First-principles data

According to PBEsol, the (10-10) surface of Ba2MgSn6 in P-3m1 (18.0 Å film) has a surface energy of 0.5 J/m2.
According to evGW0@r2SCAN, germanium dioxide in #62 has a theoretical band gap of 6.1 eV. Measurements on GeO2 (amorphous) find an optical gap of 5.6 eV (absorption edge, fused glass).
According to HSE06, TaNb6Co6 (10-11) in #166 (12.6 Å film) has a density of states within about 0.2 eV of the Fermi level of 0.803 states/eV per atom.
According to HSE06, V substituting for Ti in TiMo3Si2C6 in P3m1 (1 in 4) has a density of states within about 0.4 eV of the Fermi level of 0.294 states/eV per atom.
According to PBEsol+SOC, Cs3KH4S2Se2 in #1 has a hole mass (harmonic mean over directions) of 0.939 m_e.
According to r2SCAN, Ti4Co7Ge6 in #229 has a density of states within about 0.4 eV of the Fermi level of 0.734 states/eV per atom.
At the SOGGA level, Rh2Sn (001) in #62 (8.0 Å film) shows a work function of 4.6 eV.
According to r2SCAN, the point defect Bi_{Pb} (site 3 of 4) in Pb8S6SeTe in #10 (1 in 16) has a substitution energy of 1.3 eV.
At the BEEF-vdW level, the point defect V_{Ti}^{0} (next to 4 Cu and 8 Ti) in Ti3Cu in #123 (32-atom cell) (remark: doubtful: the average over energy may be far from the value at the Fermi level itself, and can even change the other way) shows a density of states within about 0.4 eV of the Fermi level of 1.081 states/eV per atom.
According to PET-MAD-S 1.6 (machine-learned potential), SrLaCu2As2 (11-20) in #164 (4.2 Å film) has a surface energy of 1.0 J/m2.
At the PBEsol level, SiGe3O8 in #18 shows a mean electron mass of 0.49 m_e.
According to HSE06, Cs3NbO8 in #121 has a theoretical widest gap near the Fermi level of 4.671 eV and a theoretical gap between filled and empty levels of 4.671 eV.
According to GAM, a (100) film of InSnBi (about 9 Å thick, with Tl for the outermost In) has a density of states within about 0.2 eV of the Fermi level of 0.559 states/eV per atom.
At the PBEsol level, the (110) surface of TaPt in Cmcm (8.1 Å film) shows a density of states within about 0.2 eV of the Fermi level of 0.868 states/eV per atom.
According to PBEsol, La4AgAl (110) in #123 (8.2 Å film) has a density of states within about 0.2 eV of the Fermi level of 1.351 states/eV per atom.
At the MACE-MPA-0 (machine-learned potential) level, the point defect V_{Zr}^{0} in PdZrF6 in #148 (32-atom cell, from the pure elements) (remark: doubtful) shows a defect formation energy of 14.4 eV.